Calculated properties

| Compound | Case | Functional | Remark | Kinetic barrier [eV] |
|---|---|---|---|---|
| amorphous SiO2 with 4.1 OH per nm² | reaction C3H9OSi* + H* → C3H10OSi at a full inhibitor layer of (diethylamino)trimethylsilane (bound by SiMe3(NEt2) + H* → SiC3H9* + C4H11N; 2.8 per nm²), 1.45 nm² cell | HSE06-D3(BJ)//r2SCAN+rVV10 | r2SCAN+rVV10 missed its lab check on layers' densities and losses; a lower path may exist; an unconfirmed saddle; one patch of a glass that a learned potential made; the slab has a lower form | 1.59 |